Simulation summary

- GaInO4Zn [P2/m, No. 10], defect pair of a Zn vacancy and Al replacing Zn, Ga and Zn ordered in rows, charge 0, spin 1/2, about C1 symmetry, nucleus: O with 3 In at 2.10 Å, 3.1 Å from the atom with the most spin: r2SCAN on HSE06 geometries (remark: this charge is never the stable one) CQ(¹⁷O) 2.70 MHz, spin-up minus spin-down electron count in the atom's Voronoi cell 0.069 electrons